* InBN2 (P-4m2), +1.5% uniaxial strain along [110]: PBE+D3(BJ) softest optical mode frequency at q = 0 (negative if unstable) 242.6 1/cm
* ordered In0.25Ga0.75Se0.5S0.5 (P3m1), at 1.5 GPa: PBE+D3(BJ) V/N 23.2 A^3/atom